Simulation summary

Within r2SCAN+rVV10//rev-vdW-DF2, the reaction Cu(dmap)2* + H* → Cu(dmap)* + Hdmap* on Al/Cu-terminated θ-CuAl2(101) (Hdmap: 1-dimethylamino-2-propanol, dmap: 1-dimethylamino-2-propoxide) (remark: the same calculation in rev-vdW-DF2 missed its lab check; a bond is so stretched that an adsorbate may be little more than its pieces; the barrier may be far too high, as the path may not begin at the reactant's lowest pose; only an estimate, as no saddle converged) is found to have an activation barrier from reactants adsorbed at infinite separation of 0.79 eV.